| Compound | Space group | Theory | Result |
|---|---|---|---|
| InGeS₃ | P-31m | AFQMC on cohesion (with the RPA's size correction) | E_coh (AFQMC) 3.69 eV atom⁻¹; fraction of the cohesive energy due to electron correlation 46.5 % |
| ordered Mg₀.₇₅Hg₀.₂₅Te | P-43m | r²SCAN+rVV10 | bulk modulus 40 GPa |
| Co₂GdB₆ | Immm | r2SCAN | bulk modulus 238 GPa |
| MgSn2O3 | Pnma | HSE06 | Young's modulus E from the HSE06 hybrid functional 73 GPa; shear modulus of elasticity 30 GPa; modulus of volume elasticity 44 GPa; ΘD 308.3 K |